Simulation summary

Calculations on Hf replacing Ta (Hf_Ta) (site 1 of 4) in Ti3Ta4SiC4 [#156] (1 out of 16) with DFT (PBEsol) yield an average DOS within approximately ±0.4 eV of the Fermi level of 0.455 states/eV per atom.
Calculations on Ta2WMo2 [Fmm2] with DFT (PBEsol) yield an average DOS within approximately ±0.4 eV of the Fermi level of 0.601 states/eV per atom.
With HISS, we obtain for Ni2PdSn4 [C2/m] an average DOS within approximately ±0.4 eV of the Fermi level of 0.258 states/eV per atom.
Calculations on a neutral Ba interstitial (Ba_i) in ordered Ba0.5Sr0.5Mg2 [#216] (24-site supercell) with rMS-RPBEl yield an average DOS within approximately ±0.4 eV of the Fermi level of 0.739 states/eV per atom.
With HISS, we obtain for C substituting for N (site 1 of 2) in Hf4SiN3 [P63/mmc] (1 in 18) (remark: doubtful: the k-mesh, or the interpolation on it, may be too coarse) an average DOS within approximately ±0.4 eV of the Fermi level of 0.291 states/eV per atom.
Calculations on Ru5Si3 [#55] with DFT-LDA yield an average DOS within approximately ±0.4 eV of the Fermi level of 0.806 states/eV per atom.
Calculations on Nb replacing Ti (Nb_Ti) in Ti2Ir6B [#225] (1 out of 8) with optB88-vdW yield an average DOS within approximately ±0.4 eV of the Fermi level of 0.437 states/eV per atom.
Calculations on a neutral vacant Ge site (Va_Ge) (next to 1 Si and 3 Sn) in GeSiCSn [#6] (32-site supercell) with DFT (PBEsol) yield an average DOS within approximately ±0.4 eV of the Fermi level of 0.192 states/eV per atom.